[r2SCAN molecular dynamics] Si0.5Ge0.5(100)-(2×1), with one H on each dimer atom, then modified (added HF: 2.4 per nm²), recoil ejection of GeH2 from the surface, kick along the outward normal to the group GeH2 as a whole, which has 1 Ge-Si and 1 Ge-Ge bonds to the surface and whose Ge lies 2.98 Å below the highest atom, 1.22 nm² cell at 0 K, one trajectory after a recoil of 5.64 eV: sum of the sphere-projected local magnetic moments on the GeH₂ at 323.8 fs = 0.00 Bohr magnetons